ordered Sb₂Se₂.₆₂₅S₀.₃₇₅ in P1̄ was studied in HSE06+D3, where its magnetic moment per atom equals 0.00 μB/atom.